Calculated properties

Task: estimate the PBEsol on r²SCAN+rVV10 geometries result for bulk non-polar orthorhombic (Pbcn) Hf0.5Zr0.5O2 (remark: not checked against measurements).
Answer: energy relative to the bulk monoclinic (P21/c) phase 146.6 meV per cation